## an N vacancy with added H near the interface of Al2O3 on GaN(0001), 1.5 Å into the GaN from interface 1, the Ga face, (0001), of GaN against Al2O3
r2SCAN results
remark: one site in one model; a metastable level in HSE06; includes a wider rearrangement of the stack; its depth differs with its charge; the same calculation in HSE06 missed its lab check
+1/0 CTL relative to the GaN VBM: 1.10 eV

## interstitial H near the interface of SiO₂ with GaN of either polarity, 1.5 Å into the amorphous SiO2 from interface 1, the Ga face, (0001), of GaN against SiO2, bonded to 1 O at charge +1, bonded to 1 Ga at charge -1
HISS results
remark: one site in one model; the same calculation in HSE06 missed its lab check
+1/-1 CTL relative to the GaN VBM: 2.98 eV

## H_i near the Al₂SiO₅/GaN(0001) interface, N-face (0001̄) GaN against a-Al₂SiO₅, interface 2, 2.8 Å into the amorphous side, neighbours 1 O (charge +1) or 1 Al (charge -1)
TASK results
remark: one site in one model; one charge is only metastable; its depth differs with its charge; the same calculation in HSE06 missed its lab check
+1/0 CTL relative to the GaN VBM: 4.41 eV

## N dangling bond bonded to two Si and one Ga, close to the interface of Si₃N₄ on polar GaN faces, a-Si₃N₄/GaN(0001) Ga-face, interface 1, 1.3 Å into the a-Si₃N₄
TASK results
remark: one site in one model; one charge is only metastable; the glass itself may hold the carrier; the carrier is trapped on other atoms nearby; the same calculation in HSE06 missed its lab check
0/-1 CTL relative to the GaN VBM: 0.44 eV

## a Ga vacancy near the interface of HfO2 on GaN(0001), 3.5 Å into the GaN from interface 1, the Ga face, (0001), of GaN against HfO2, at a site bonded to 4 N
r2SCAN results
remark: one site in one model; a metastable level in HSE06; a broken-symmetry spin state; the same calculation in HSE06 missed its lab check
0/-1 CTL relative to the GaN VBM: 0.39 eV